Pd₆NbCa (P4/mmm), lanthanum substitutional on calcium (La_Ca), substituted fraction x = 1/4 by r2SCAN → density of states within about 0.4 eV of the Fermi energy 0.242 states/eV per atom
InMg₃Co (P4/mmm) by rVV10 → density of states within about 0.4 eV of the Fermi energy 0.568 states/eV per atom, maximum zone-centre phonon frequency ω_max of the modelled cell 378.3 cm-1
Ga₂Pt₄Sr (0 0 1) (P4₂/mnm), 8.0 Å thin film by optB88-vdW (remark: doubtful) → density of states within about 0.2 eV of the Fermi energy 0.380 states/eV per atom
PbBiSbO6 (P312) by MACE-MPA-0 (machine-learned potential) → formation energy from the elements -1.34 eV/atom
ScTaO4 (Pmn21), (010) surface, 12.6 Å film by HSE06 → ionization potential (IP) 8.06 eV
GaCu₄Y (Cmmm) by PBEsol → length of lattice vector a 5.004 Å, cell parameter along the b axis 8.629 Å, c-axis lattice parameter 4.089 Å
AlN (F-43m), Au substituting for Al, 1 in 16 by r2SCAN → length of lattice vector a 4.407 Å, mean distance between the dopant and its 4 nearest neighbours 2.167 Å, lattice volume change on a per-atom basis 2.585 %
Mo₄W₃HfN₈ (Pm), carbon substitutional on nitrogen (C_N) (site 5 of 8), 6.25% C doping by TM (remark: doubtful: the cells may differ in a second way, such as a distortion that only some of them made, so their differences needn't come from the stated change) → density of states within about 0.4 eV of the Fermi energy 0.370 states/eV per atom